DFT results

compound	symmetry	system	functional	remark	result
rhombohedral La$_{2}$PbSnO$_{6}$ (lanthanum lead tin oxide)	No. 146	-	DD-RSH-CAM	-	calculated band gap 4.42 eV
chalcopyrite CuBS$_{2}$	-	lithium-for-boron substitution ($\mathrm{Li_{B}}$), 1-in-10 replacement	r2SCAN+D3(BJ)	-	substitution energy -0.39 eV
tetragonal MgMn$_{2}$Te$_{4}$ (magnesium manganese telluride)	No. 141	neutral manganese-on-magnesium antisite defect ($\mathrm{Mn_{Mg}}$), 28-atom host supercell	HSE06 hybrid DFT	-	density of states within about 0.4 eV of the Fermi level 0.328 states/eV per atom; spin polarisation near the Fermi level 98.36 %; net spin moment of the cell 37 μB; largest spin moment on one atom 4.561 μB
Co7Ni2	P-31m	(0001) surface, 12.0 Å film	DFT (PBEsol)	-	surface energy 2.63 J/m²
monoclinic NaMnSi$_{2}$O$_{6}$	No. 15	platinum-for-manganese substitution ($\mathrm{Pt_{Mn}}$), 1-in-4 replacement	DD-r2SCANH	-	net spin moment of the cell 13 μB; largest spin moment on one atom 4.603 μB
rhombohedral Pd$_{3}$S$_{2}$ (palladium sulfide)	No. 155	-	TM	doubtful: it includes the strain energy of another functional's geometry	formation energy -0.20 eV per atom
tetragonal intermetallic Pt$_{4}$Ni$_{3}$Ga	No. 139	(100)-oriented surface, 5.8 Å thick film	HSE12s	doubtful: the cells may be in different spin or electronic states, so their differences needn't come from the stated change	density of states within about 0.2 eV of the Fermi level 0.190 states/eV per atom; spin polarisation near the Fermi level -8.60 %; largest spin moment on one atom 1.740 μB
triclinic HgTl$_{4}$S$_{2}$ (mercury thallium sulfide)	No. 2	(100)-oriented surface, 15.5 Å thick film	r2SCAN meta-GGA	-	electron affinity 3.12 eV
tetragonal intermetallic CoPtNi$_{2}$	No. 99	(110)-oriented surface, 3.7 Å thick film	r2SCAN meta-GGA	-	magnetic moment 1.04 μB per atom
hexagonal CaPdNi$_{3}$B (calcium palladium nickel boride)	No. 191	gallium-for-boron substitution ($\mathrm{Ga_{B}}$), 1-in-6 replacement	DFT (PBEsol)	-	density of states within about 0.4 eV of the Fermi level 0.586 states/eV per atom
1T-tin diselenide	No. 164	tellurium-for-selenium substitution ($\mathrm{Te_{Se}}$), 1-in-18 replacement	HSE06+D3(BJ)	doubtful: it includes the strain energy of another functional's geometry	substitution energy 0.60 eV
orthorhombic Si$_{8}$C$_{2}$Sn$_{5}$Ge	No. 38	-	DFT (PBEsol)	-	formation energy 0.36 eV per atom
Hf$_{2}$AlB$_{6}$ (hafnium aluminum boride)	-	(10$\bar{1}$0) thin film, ~9 Å thick ({11-20} of the parent hexagonal lattice), outermost Hf replaced by Nb	WC+SOC	-	work function 4.83 eV
Al2B3P4As	R3m	-	HSE06 hybrid DFT	-	calculated widest gap near the Fermi level 1.153 eV; calculated gap between filled and empty levels 1.153 eV
monoclinic CdHg$_{2}$S$_{3}$ (cadmium mercury sulfide)	No. 9	-	Stillinger-Weber (force field)	-	shear modulus (Hill average) 29.35 GPa; Young's modulus (Hill average) 76.67 GPa; Poisson's ratio (Hill average) 0.306; longitudinal speed of sound in a polycrystal 3.947 km/s; transverse speed of sound in a polycrystal 2.086 km/s; elastic Debye temperature 237.4 K
BaB2SnO6	R-3	Pb substituting for Sn, 1 in 4	r2SCAN meta-GGA	-	substitution energy 2.93 eV